DFT results

PBEsol run on calcium metaniobate (CaNb2O6) in C2/m, No. 12 finished: electron band mass = 1.17 m0
optB88-vdW run on Cd3S2O in Cc, No. 9 finished: electron band mass = 0.08 m0
r2SCAN+D3(BJ)-ATM run on BaZrNb2O8 in P-3m1, No. 164 finished: electron band mass = 0.98 m0
SCAN+rVV10 run on BaSrAg4Sn2S4Se4 in P2, No. 3 finished: electron band mass = 0.25 m0